{"formula": "Si₃As₄", "sg": "P31c, #159", "case": "-3.6% biaxial strain parallel to (0001)", "xc": "r²SCAN", "remark": "doubtful", "total energy per atom referenced to zero strain [meV per atom]": 23.76}
{"formula": "intermetallic TiTaW₆", "sg": "Pmmm, #47", "case": "+1.6% (001) biaxial strain, out-of-plane dimension fixed", "xc": "EAM (force field)", "total energy per atom referenced to zero strain [meV per atom]": 14.91, "average of the two in-plane principal stresses (tension taken as positive) [GPa]": 8.838}
{"formula": "cadmium manganese telluride (CdMnTe₂)", "sg": "Cm, #8", "case": "-1.5% biaxial strain parallel to (001)", "xc": "CHGNet 0.3.0 (machine-learned potential)", "total energy per atom referenced to zero strain [meV per atom]": 1.297, "average of the two in-plane principal stresses (tension taken as positive) [GPa]": -0.384}
{"formula": "MgZnO2", "sg": "P3m1", "case": "-3% biaxial strain in the (10-10) plane, other dimensions held", "xc": "CHGNet 0.3.0 (machine-learned potential)", "total energy per atom referenced to zero strain [meV per atom]": 22.63, "average of the two in-plane principal stresses (tension taken as positive) [GPa]": -13.17}